Calculated properties

r2SCAN on HSE06 geometries run on gallium nitride (GaN), N_i center, charge +1, spin 1, about Cs symmetry, nucleus: Ga with 4 N at 1.90 to 1.96 Å, 1.96 Å from the atom with the most spin, mean of 3 alike finished: ⁶⁹Ga quadrupole coupling constant = 45.0 MHz, spin-up minus spin-down electron count in the atom's Voronoi cell = 0.033 electrons
LAK run on interstitial N in a stack of amorphous HfO2 and amorphous SiO2 between TiN(001) electrodes with 1.7 more O per nm², 2.1 Å from the electrode's outer plane at interface 1 (with the amorphous HfO2), 8.6×10¹³ per cm² (remark: one site in one model; the defect moves or rebonds away from this site) finished: change in the electrode's Bader electron count caused by the defect = -1.34, Bader charge of the N atom = -1.67 e
LAK on r2SCAN geometries run on amorphous InGaZnO4 (a-InGaZnO4), O atom (bonded to 1 In, 1 Ga and 2 Zn; 3.11 Å from the defect) at interstitial H (charge +1; as a hydroxyl; nearest metals Ga at 2.4 Å, Zn at 2.5 Å, In at 2.7 Å, Ga at 2.8 Å and In at 3.1 Å) (remark: such values missed their lab check; a learned potential made the glass) finished: nuclear quadrupole coupling constant C_Q of ¹⁷O = 3.42 MHz
RPBE//rev-vdW-DF2 run on reaction CoCp(CO)2(g) + 2 SiH4(g) → CoSi2(s) + CpH(g) + 2 CO(g) + 7/2 H2(g) (remark: this method missed its lab check, putting depositions too far uphill) finished: electronic reaction energy ΔEr = 0.23 eV, ΔG at 200 °C with each gas at 1 bar = -1.94 eV, ΔG at 300 °C with each gas at 1 bar = -2.35 eV, ΔG at 400 °C with each gas at 1 bar = -2.77 eV
LC-ωPBE-D3(BJ)/SMD//B3LYP-D4 run on Si nitride Si-N scission by H3PO4 (Si(NH2)2F-NH2 cluster, aqueous phase), 3 extra explicit H2O, [etchant] = 1 M, associative pathway (remark: this method missed its lab check) finished: ΔGRC relative to isolated reactants (T = 25 °C) = 1.1 kJ mol⁻¹, activation free energy from the separated reactants to the first transition state (Si–O bond formation) at 25 °C = 10.1 kJ mol⁻¹, G(first intermediate, adduct) − G(separated reactants) at 25 °C = -39.5 kJ mol⁻¹, Gibbs free energy of the second transition state (H transfer) relative to the separated reactants at 25 °C = -35.1 kJ mol⁻¹, Gibbs free energy change from the separated reactants to the second intermediate, an adduct, at 25 °C = -73.6 kJ mol⁻¹, Gibbs energy ΔG of transition state 3 (silicon–oxygen bond formation) at 25 °C with respect to the reactants at infinite separation = -38.4 kJ mol⁻¹
scalar-relativistic Hartree-Fock run on helium–antimony neutral-atom pair in isolation, lowest electronic state found, relative to the separated-atom limit (remark: not checked against measurements) finished: energy relative to the separated atoms at R = 0.8 Å = 60.04 eV, energy relative to the separated atoms at R = 0.9 Å = 38.53 eV, energy relative to the separated atoms at R = 1 Å = 25.00 eV, energy relative to the separated atoms at R = 1.1 Å = 16.55 eV, energy relative to the separated atoms at R = 1.2 Å = 11.27 eV, energy relative to the separated atoms at R = 1.3 Å = 7.971 eV
CCSD(T) with measured sublimation enthalpies and rev-vdW-DF2's formation energy of the solid run on overall reaction TaI5(g) + (13/12) Si3H8(g) = TaSi2(s) + (5/4) SiI4(g) + (13/3) H2(g) finished: change in enthalpy on reaction, ΔH, at 298 K = -2.42 eV
DFT-r2SCAN run on amorphous In2O3 (a-In2O3), O atom (of a hydroxyl; neighbours In at 2.13 Å (which has 6 O), In at 2.29 Å (6 O), In at 2.36 Å (6 O); H at 0.997 Å; 1.0 Å from the defect) at interstitial H (charge -1; as a hydroxyl; nearest metals In at 2.6 Å, In at 2.7 Å, In at 2.8 Å, In at 2.9 Å and In at 2.9 Å) (remark: such values missed their lab check; a learned potential made the glass; it may ionize in a larger cell; metals trap two of the electrons, and in HSE06 such forms are almost never as stable as charge +1; includes a lasting rearrangement of the glass) finished: nuclear quadrupole coupling constant C_Q of ¹⁷O = -4.41 MHz, EFG asymmetry parameter η = 0.29
PBEsol at r2SCAN's lattice run on m-hafnium oxide, C_i center, charge +4, C1 symmetry, local vibrational mode: the 3rd highest of 4 (remark: its lab check passed, but had no case like this; the structure may be metastable in r2SCAN) finished: harm. freq. = 963 cm^-1
RPBE run on single Ru adatom at the triangular-microfacet B-type step edge of Ru(0001), Ge-substituted at every third edge site (remark: the same calculation in r2SCAN+rVV10 missed its lab check on metal adatoms; the adatom is metastable, as it's lower once it enters or rearranges the surface; functionals disagree on its spin; the added element's arrangement is assumed) finished: ΔE_ads at the bottom of the step, from the free atom (negative for exothermic adsorption) = -5.104 eV
B3LYP-D4/C-PCM with no outer waters run on [Ru(C3H5NO2S)(H2O)3]⁺ in aqueous solution, octahedral, doublet, ligand bound by 1 amine N, 1 carboxyl O and 1 thiol S; ligand, in any protonation state: L-cysteinate finished: bond distance d(O–H) for the H with the most positive atomic charge = 0.972 Å, vibrational zero-point energy = 438.4 kJ mol⁻¹, ligancy of Ru = 6
HSE06 + Boltzmann transport with a constant relaxation time run on SnNi2Zr2 in P4/mbm, tetragonal, after r2SCAN structural relaxation (remark: the same calculation in r2SCAN missed its lab check on Hall coefficients for a constant mean free path; the mean Hall coefficient's sign depends on the scattering that is assumed; so anisotropic that a polycrystal's value can lie far from the mean) finished: ordinary RH (B ∥ a, B → 0, 295 K) = 2.41 ×10⁻¹⁰ m³/C, weak-field ordinary Hall constant at 295 K for a c-axis field (positive if hole-like) = 1.65 ×10⁻¹⁰ m³/C, ordinary Hall effect (OHE) coefficient averaged over orientations at 295 K (weak field, negative for electrons) = 2.15 ×10⁻¹⁰ m³/C